BN (space group F-43m, No. 216), Cu replacing B, charge -1, spin 1/2, about Cs symmetry, nucleus: B with 4 N at 1.51 to 1.59 Å, 2.58 Å from the atom with the most spin, mean of 2 alike, the higher in isotropic coupling's size of 2 such
functional: DD-PBE0 on HSE06 geometries
isotropic ¹¹B hyperfine coupling a: -3.35 MHz
axial ¹¹B hyperfine coupling b (A∥ = a + 2b): 1.02 MHz
quadrupole coupling eQVzz/h of ¹¹B: -0.56 MHz
net spin on the atom (in its Voronoi cell): 0.002 electrons